crystal, symmetry, theory, remark, energy of mixing from Mg2TeO5 and Mg2MoO5 in the Cmcm structure [meV/atom]
orthorhombic Mg₄MoTeO₁₀, Amm2, rSCAN, doubtful: it includes the strain energy of another functional's geometry, 2.867